DFT results

crystal, theory, shortest bond from adsorbate C to surface Ir [Å], shortest bond from adsorbate H to surface Ir [Å], longest C-C bond length within the adsorbate [Å], longest C-H bond length within the adsorbate [Å]
cyclo[C(CH3)CH2CH2CH2CH2]* on Ir(100), rev-vdW-DF2, 2.15, 1.97, 1.55, 1.16